Task: estimate the r2SCAN with a full core hole result for an O atom (neighbours Ga at 1.97 Å (which has 4 O), Ga at 1.99 Å (4 O), Zn at 2.11 Å (4 O), In at 2.30 Å (6 O); 2.21 Å from the defect) at an O vacancy (charge +2; the missing O was bonded to 1 In, 1 Ga and 1 Zn; nearest metals Ga at 2.1 Å, Zn at 2.1 Å, In at 2.3 Å, In at 3.7 Å and In at 3.8 Å) in amorphous InGaZnO_x (In/Ga/Zn molar ratio 2/1/1) (1 eV broadening, energy scale calibrated to ZnO's measured peak) (remark: not checked against measurements; a learned potential made the glass).
Answer: peak cross-section of the O K-edge absorption (1st of 2 peaks) 1.47 Mb and peak cross-section of the O K-edge absorption (2nd of 2 peaks) 0.48 Mb